Computed values

tetragonal RuCoNiAl3 (space group #99), biaxial ε∥ = -2%, (001) plane by r²SCAN -> cell volume per atom 11.9 Å^3/atom
orthorhombic ordered Hf0.5Ti0.5N (space group #59) by GGA-PBEsol -> cell volume per atom 10.4 Å^3/atom
monoclinic SrMg4S5 (space group #12) by GGA-PBEsol -> cell volume per atom 19.2 Å^3/atom
tetragonal PtCu3Al4 (space group #123) by optB86b-vdW -> cell volume per atom 13.7 Å^3/atom